Computed values

Within rev-vdW-DF2//r2SCAN+rVV10, the reaction PH2C(CH3)3(g) → PHC(CH3)3* + H* (dissociative adsorption; PHC(CH3)3 goes to the In atom and H to the As atom) at two bonded surface atoms (bare In and bare As) on clean InAs(110) (1.57 nm² cell) (remark: not checked against measurements) is found to have a ΔE_ads before reaction (negative if bound) of -0.91 eV and an energy of the product relative to the separated reactants of -0.41 eV.
Within r2SCAN+rVV10, the etch step (*C)3CF + F(g) → (*C)2CF2 + *C• (F• breaking the C-C back bond) on fluorine-terminated diamond(111), one F atom per top C (0.88 nm² surface cell) is found to have a carbon-fluorine distance in the transition-state geometry, for the bond that forms of 1.81 Å, a C-C distance at the transition state, a bond that the reaction breaks of 2.03 Å and a lower bound on the imaginary frequency of the first-order saddle point of 1066 cm-1.
H2O2 + Ti(OH)3(OTiF2(OH)) → TiF2(OH)(OOH) + Ti(OH)4 (in water) (solutes in molecular (undissociated) form, 1 M in pure water, implicit solvation only) was studied in DLPNO-CCSD(T)/CBS//B3LYP-D4 plus ωB97M-V/SMD solvation (remark: checked against only a few measurements), where its free-energy change ΔG from reactants to products at 25 °C equals 14.2 kJ mol⁻¹.
A Ca-on-Ga substitution complexed with a Zn-on-Ga substitution in beta-gallium oxide (lowest-energy structure taken separately for each charge) was studied in HSE06 (remark: the pair may not be bound; not checked against measurements), where its lowest principal value of the defect elastic dipole, q = -2, Fermi energy at the valence-band maximum (expansion positive) equals 17.2 eV, its intermediate principal value of the elastic dipole tensor (positive = expansive) for charge state -2, Fermi level at the VBM equals 18.3 eV and its highest elastic dipole principal value for the defect with charge -2, Fermi level at the top of the valence band (expansion positive) equals 20.7 eV.
Within HSE06 ΔSCF on r2SCAN+rVV10 geometries, a surface O atom (bonded to 2 Zr, and to Ta of the adsorbate; 0.1 Å above the adsorbate-free surface's top heavy atom) beside reacted Ta(NtBu)(NEt2)3 (split into C12H29N3Ta (on O and Zr) and C4H10N (on Zr)) on clean monoclinic ZrO2(-111) surface (θ = 0.56 nm⁻²) (remark: its lab check passed, but had no case like this; other products may be lower) is found to have an O 1s core-level binding energy (CLBE, from the surface's pre-adsorption vacuum level, aligned to one measured peak) of 536.03 eV and an O 1s relative binding energy (substrate line set to zero) of 0.85 eV.
the reaction Rh(C2H4)2(acac)* → Rh(CH3C(O)CHC(CH2)O)(C2H4)2* + H* on Rh(211) precovered with 1.7 acac per nm² (1.78 nm² cell, acac: acetylacetonate) was studied in optB88-vdW//rev-vdW-DF2 (remark: the same calculation in rev-vdW-DF2 missed its lab check on clean surfaces' barriers; any barrier to entering the layer is left out), where its E_TS − E(gas-phase reactant) equals -0.79 eV.
Within rev-vdW-DF2//r2SCAN+rVV10, the ligand transfer F* + In(CH3)3 → CH3* + InF(CH3)2, which hands CH3 to a top Li atom (originally bonded to 5 F) on LiF(100) (1.18 nm² cell) (remark: not checked against measurements; the ligand ends on another atom) is found to have a ΔE_rxn (separated reactants → separated products) of 2.24 eV.
A C antisite on the Si site complexed with a Mg-on-Si substitution in 4H-silicon carbide (4H polytype, charge -1, spin 1/2, on the quasi-cubic site of Si and the quasi-cubic site of Si, about C1 symmetry, nucleus: C with 4 Si at 1.88 to 1.90 Å, 2.91 Å from the atom with the most spin) was studied in HSE06, where its isotropic ¹³C hyperfine coupling constant equals 12.5 MHz, its axial component b of the carbon-13 hyperfine tensor (A∥ = a + 2b) equals 4.68 MHz, its local spin population from Voronoi analysis equals 0.041 electrons, its l = 0 projected spin population in the atom's PAW sphere equals 0.003 electrons and its p-projected spin magnetization within the atom's PAW sphere equals 0.024 electrons.
A Ga atom (neighbours O at 1.84, 1.87 and 1.89 Å; nearest metal Zn at 2.57 Å; 2.09 Å from the defect) with the most spin in its sphere at an O vacancy (charge +1; the missing O was bonded to 2 Ga and 1 Zn; nearest metals Zn at 1.4 Å, Ga at 2.1 Å, Ga at 2.5 Å, Ga at 2.7 Å and Ga at 3.3 Å) in a-GaZnO (Ga:Zn = 1:2) was studied in r2SCAN (remark: a learned potential made the glass; this form is never the stable one in HSE06), where its site-projected s spin magnetisation (PAW sphere) equals 0.095 electrons, its p-projected spin density integrated over the atomic PAW sphere equals 0.118 electrons and its n_d↑ − n_d↓ in the atom's PAW sphere equals 0.006 electrons.
Within r2SCAN on HSE06 geometries, a La-on-Hf substitution complexed with a Nb-on-Hf substitution in monoclinic hafnium oxide (space group P21/c) (charge -1, spin 1/2, about C1 symmetry, nucleus: Hf with 7 O at 2.05 to 2.23 Å, 3.38 Å from the atom with the most spin) is found to have a local spin population from Voronoi analysis of 0.007 electrons.
Interstitial Mg in IrO2 (space group P42/mnm) was studied in RPBE on r2SCAN geometries (remark: not checked against measurements), where its dissolution energy of Mg, referenced to bulk Mg equals -0.27 eV.
An O atom (bonded to 1 In and 3 Ga; 3.46 Å from the defect) at an O vacancy (charge +2; the missing O was bonded to 1 In, 2 Ga and 1 Zn; nearest metals Zn at 2.2 Å, Ga at 2.3 Å, Ga at 2.3 Å, In at 2.5 Å and Ga at 3.3 Å) in amorphous In-Ga-Zn oxide (In:Ga:Zn = 2:3:1) was studied in HSE06 on r2SCAN geometries (remark: such values missed their lab check; a learned potential made the glass; includes a lasting rearrangement of the glass), where its C_Q (e²qQ/h) of ¹⁷O equals 3.59 MHz.